Computed values

formula; space group; system; functional; remark; result
the aqueous cleavage of the Ge-Ge bond of Ge(GeH3)3-GeH3 (a cluster model of germanium) by HF; -; 3 further explicit waters, etchant at 1 mol/L, direct path with no adduct; B3LYP-D4/C-PCM; "this method missed its lab check; ωB97M-V's barriers for Ge and SiGe are far above those from measured etch rates"; G(top) − G(bottom) at 25 °C for the two points that set the ωB97M-V barrier 181.1 kJ/mol
the reaction Ta((CH3)3CN)(N(CH3)2)3(NH3)* → Ta((CH3)3CN)(N(CH3)2)3* + NH3* on N-terminated ε-TaN(10-11); -; -; optB88-vdW//rev-vdW-DF2; the same calculation in rev-vdW-DF2 missed its lab check; activation barrier relative to the adsorbed reactant 0.31 eV
reconstructed bare β-Si3N4(0001) after substitution of Cl for N (2.0 N sites per nm², 3 Cl per site); -; reaction N(surface) + 3/2 Cl2(g) → 3 Cl(surface) + 1/2 N2(g), 1.50 nm² surface cell; rev-vdW-DF2//r²SCAN+rVV10; "not checked against measurements; a rebuilt layer, which a real surface needn't reach; its edge-sharing tetrahedra may be unusually reactive"; mean reaction energy between zero coverage and this coverage -8.71 eV
borophosphosilicate glass (BPSG) with 3 B and 2 P atoms per 14 Si atoms (Si28B6P4O75 cell); -; reaction Si-O + HF → Si-F + H-O of one molecule with one Si-O bond, in the pre-reactive complex for attack at Si in 4-fold O coordination, at a typical 1.61 Å bond to a leaving O that links 2 Si at an angle of 150°; r²SCAN+rVV10; the glass is a bond-switching model; "Bader effective charge of the Si being attacked 3.27 e; q_Bader(leaving O) -1.63 e; net Bader charge on the reacting molecule's F -0.79 e; Bader charge q(H) of the transferred atom 0.75 e"
amorphous multicomponent oxide with In, Ga and Zn cations in a mole ratio of 1:1:2; -; "Zn atom (bonded to 4 O; 3.79 Å from the defect) at interstitial H (charge -1; as a hydroxyl; nearest metals Zn at 2.5 Å, Zn at 2.6 Å, Ga at 2.9 Å, In at 3.4 Å and Ga at 3.5 Å)"; DFT-r2SCAN; "such values missed their lab check; a learned potential made the glass; metals trap two of the electrons, and in HSE06 such forms are almost never as stable as charge +1"; "⁶⁷Zn quadrupole coupling C_Q (eQV_zz/h) -23.7 MHz; quadrupolar asymmetry parameter ηQ 0.14"
HfCl4 on clean Ag(111); -; adsorbed without dissociation, 0.87/nm²; rev-vdW-DF2; -; shortest Hf_ads–Ag_surf bond distance 2.87 angstrom
electron-induced dipolar dissociation of gaseous TiCl(NH3) into Cl⁻ and Ti(NH3)⁺; -; -; CCSD(T)//ωB97X-D3(BJ); "not checked against measurements; a ground state's spin is unsure"; minimum energy thermochemically required for the reaction at 0 K 6.61 eV
freestanding (111)-oriented ZrO2 thin film 5 cation layers thick, cut from the ferroelectric orthorhombic Pca2_1 phase; -; polar c axis, coverage of 1 H2O per 46 Å² on each face; r²SCAN+rVV10; "not checked against measurements; it may have no barrier to the lower form; only metastable"; "polar displacement ratio u_mid/u_bulk (mid-film component along u_bulk) 67 %; absolute in-plane polar displacement of the cations with respect to the anions at mid-film 0.195 angstrom; out-of-plane cation displacement relative to the anions at the slab centre (towards the positive face) 0.063 angstrom"
phosphorus impurity at the CSL Σ3 (111)[1-10] symmetric tilt boundary in face-centred cubic rhodium; -; area per solute atom of 0.75 nm²; DFT-r2SCAN; "only its sign was checked against measurements; the host has moments that may be an artifact"; "Rice-Wang change in cleavage work per impurity atom (negative when embrittling), impurity left in place on cleavage -1.21 eV; areal change in separation energy caused by the solute, with no solute rearrangement to other sites on the fracture surface -0.26 J/m2"
Si(100)-(2×1):H with one H per dimer atom; -; reaction Si-H* + Si(nPr)(OMe)3 → Si-OMe* + SiH(nPr)(OMe)2 (Si(nPr)(OMe)3 = trimethoxy(propyl)silane), 1.18 nm² supercell; r²SCAN+rVV10; -; product-state length of the newly formed Si–O bond 1.65 angstrom
bulk solid MgCl2; R-3m; etch reaction MgCl2(s) + PEt3(g) → MgCl2(PEt3)(g); RPBE//r²SCAN+rVV10; only r2SCAN+rVV10 has a lab check's verdict; energy of the overall reaction per atom removed 0.58 eV
reaction Hf(HN(CH3)2)N* → HfN* + HN(CH3)2* on Hf/N-terminated HfN(100); -; -; r²SCAN+rVV10//rev-vdW-DF2; "this method puts whole depositions too far uphill; the program warned about an electronic state"; ΔEr (each adsorbed species calculated separately) 0.10 eV
4H-carborundum; P63mc, hexagonal; Mg at the Si position, quasi-cubic Si site, spin moment 2 μB in charge state 0 and 1 μB in charge state -1; DD-r²SCAN + one-dimensional multiphonon theory with HSE06 coupling; "the carrier changes its orbital on the way; from an extrapolated curve; such values missed their lab check badly, and real capture can be far faster"; direct nonradiative multiphonon hole capture cross section at T = 300 K, initial charge state -1 3.7e-15 cm²
CH3-terminated amorphous SiO2 (4.1 Si-CH3 nm⁻²); -; "surface Si atom (bonded to 3 O, and to C of the adsorbate; 1.9 Å below the adsorbate-free surface's top heavy atom) beside reacted 3-hexyne (turned into C7H13 (with CH3 from the slab, on Si)), θ = 0.69 nm⁻²"; r²SCAN on r²SCAN+rVV10 geometries; "one small patch, and a learned potential made the glass; other products may be lower"; "Q_Bader of Si (ground state) 3.12 e; Bader charge of Si with the core hole (hole charge included) 2.94 e"
amorphous In-Ga-Zn oxide (In:Ga:Zn = 3:2:1); -; 36 In atoms, defect-free, quenched sample 2; DFT-r2SCAN; "not checked against measurements; a learned potential made the glass"; "standard deviation of the initial-state In 1s core-level shift across atoms 0.32 eV; most negative initial-state In 1s XPS chemical shift from the mean binding energy -0.80 eV; maximum ΔEB(In 1s) (initial-state, relative to the atoms' mean) 0.52 eV"
gaseous TiCp(NH2)2⁻; -; triplet, anion of: diamido(cyclopentadienyl)titanium; ωB97X-D3(BJ); -; "length of the shortest bond between central Ti and ligand C 2.377 angstrom; longest Ti–C distance from the central atom to a ligand 2.445 angstrom; titanium–nitrogen distance (centre to ligand) 2.036 angstrom; Cp-Ti-N angle (min.) 128 °; widest angle at titanium between a cyclopentadienyl ring centroid and nitrogen 130 °; N–Ti–N valence angle 102 °"
polar orthorhombic (Pca21) HfO2 with Be on 3.12% of the cation sites and compensating vacancies on 1.56% of the O sites; -; (111) thin film under +2% biaxial strain, one quasirandom Hf31BeO63 supercell; DFT-r2SCAN; not checked against measurements; "average low-frequency dielectric constant at constant strain 24.1; static dielectric constant normal to the film at fixed strain 23.5; average ion-clamped dielectric constant ε∞ 4.60; clamped static relative permittivity along a (long axis) 19.9; clamped static relative permittivity along b 26.1; static dielectric constant parallel to the polarization axis c at constant strain 26.2"
gaseous RuOCl; -; name: chlorooxoruthenium; CCSD(T)//ωB97X-D3(BJ); "not checked against measurements; a ground state's spin is unsure; lacks the spin-orbit correction"; VIE 9.50 eV
purple plague (AuAl2); Fm-3m; -; RPBE + Boltzmann transport with electron-phonon scattering; the same calculation in r2SCAN missed its lab check; "electron-phonon resistivity ρe-ph at T = 295 K 6.42 μΩ cm; electron mean free path λ at 295 K, from the ρλ product and the phonon-limited resistivity 16.1 nm"
InGaZnO4 in the amorphous state; -; "Ga atom (neighbours O at 1.83, 1.84 and 1.84 Å; H at 1.71 Å; nearest metal Ga at 3.06 Å; 1.71 Å from the defect) at an O vacancy holding two H (charge +2; as one H on metal and a hydroxyl; the missing O was bonded to 2 Ga and 1 Zn; nearest metals Ga at 1.8 Å, Ga at 1.9 Å, Zn at 2.5 Å, Zn at 3.9 Å and Ga at 3.9 Å)"; LAK on r²SCAN geometries; "such values missed their lab check; a learned potential made the glass"; "C_Q (e²qQ/h) of ⁷¹Ga -16.9 MHz; quadrupolar asymmetry parameter ηQ 0.76"
amorphous In-Ga-Zn oxide (In:Ga:Zn = 3:1:2); -; "O atom (bonded to 4 Zn; 3.43 Å from the defect) at an O vacancy (charge 0; the missing O was bonded to 2 In and 2 Zn; nearest metals Zn at 1.7 Å, In at 2.0 Å, Zn at 2.3 Å, In at 2.5 Å and In at 3.2 Å)"; DFT-r2SCAN; "such values missed their lab check; a learned potential made the glass; it may ionize in a larger cell"; "¹⁷O NMR quadrupolar coupling parameter C_Q -2.44 MHz; quadrupolar asymmetry parameter ηQ 0.86"
Ti2AlC; P63/mmc, hexagonal; H interstitial, minimum-energy configuration, H uptake from H2 gas; RPBE on rescaled r²SCAN geometries; not checked against measurements; "E_sol (no ZPE) -0.11 eV; energy of dissolution (r2SCAN ZPVE included) 0.00 eV"
Ru adatom on porous free-standing graphene lacking one six-atom ring, with 6 in-plane O atoms taking the place of the rim atoms; -; -; rev-vdW-DF2 on r²SCAN+rVV10 geometries; the same calculation in r2SCAN+rVV10 missed its lab check; "binding energy at the most stable site, relative to the free atom (positive = bound) 1.87 eV; lowest-energy-site energy with respect to an adatom on the pristine monolayer -0.05 eV"
bare TiSi2(001) in the C54 phase; -; "tetrakis(dimethylamido)hafnium adsorbed on a full inhibitor layer of pyridine (bound by pyridine → C5H4N* + H*; 3.8 per nm²), 1.57 nm² supercell"; r²SCAN+rVV10; "not checked against measurements; the slab has a lower form"; molecular E_ads, negative for exothermic adsorption -0.74 eV
clean TiN(100); -; "surface N atom (bonded to 6 Ti; 2.2 Å below the surface's top heavy atom; one of 13 alike)"; r²SCAN ΔSCF on r²SCAN+rVV10 geometries; its lab check passed, but had no case like this; "N 1s binding energy (referenced to the Fermi level, calibrated to one measured line) 397.44 eV; binding energy offset of the nitrogen 1s photoemission peak from the substrate's own peak 0.22 eV; ΔBE_initial(N 1s) vs. substrate peak 0.18 eV; N 1s final-state shift vs. the substrate line 0.04 eV"
amorphous WO3 with 4.1 OH per nm² (a model of tungsten's native oxide); -; "reaction O-H* + Hf(NMe2)4 → O-Hf(NMe2)3* + HNMe2 (Hf(NMe2)4 = tetrakis(dimethylamido)hafnium) at a full inhibitor layer of trimethoxy(propyl)silane (bound by Si(nPr)(OMe)3 + H* → SiC5H13O2* + CH4O; 2.0 per nm²), 1.46 nm² cell"; r²SCAN+rVV10; "not checked against measurements; from a constrained structure, not a true saddle; its electronic state is in doubt; one patch of a glass that a learned potential made"; activation energy Ea referenced to the adsorbed state 1.03 eV
amorphous Al2O3 bearing 7.2 fluorine atoms per square nanometer; -; reaction aniline → NHPh* + H* (by N-H scission), 1.11 nm² supercell; HSE06-D3(BJ)//r²SCAN+rVV10; "r2SCAN+rVV10 missed its lab check on barriers; includes a rearrangement of the surface; one patch of a glass that a learned potential made; the slab has a lower form"; activation energy Ea referenced to the adsorbed state 1.91 eV
wurtzite Al0.67Sc0.33N with Zn on 2.08% of the cation sites and Hf on 2.08% of the cation sites; -; stress-free, one quasi-random Al30Sc16HfZnN48 cell; DFT-PBEsol; -; longitudinal bulk acoustic wave velocity along the c axis, open circuit 8.09 km/s
rock salt magnesium monoxide; -; Ti at the Mg position, net charge +2 e; DFT-PBEsol; -; "titanium–oxygen distance for the 6 closest oxygen neighbors 1.99 angstrom; force constant k of the Ti–O stretch (6 nearest O atoms) 3.3 eV/Å²"
electron-induced dipolar dissociation of gaseous IrOCl4 into O⁻ and IrCl4⁺; -; -; r²SCAN-D4//ωB97X-D3(BJ); not checked against measurements; minimum energy thermochemically required for the reaction at 0 K 11.05 eV
hexagonal close-packed elemental ruthenium; -; Al–vacancy pair moving on the Ru sublattice, path: the lowest for long-range travel; RPBE; -; migration barrier Em 1.96 eV
gaseous NiF2; -; name: nickel difluoride; ωB97M-V//ωB97X-D3(BJ); -; "positive-ion energy change on relaxing from the neutral's geometry -0.24 eV; energy of the optimised anion relative to the vertically formed anion -0.11 eV"